Simulation summary

optB88-vdW//rev-vdW-DF2 predicts that the reaction RuO(MeCp)* → RuO* + (MeCp)* on Ru(0001) (remark: the same calculation in rev-vdW-DF2 missed its lab check; DFT didn't follow the whole path) has an activation energy from the adsorbed reactant of 1.23 eV.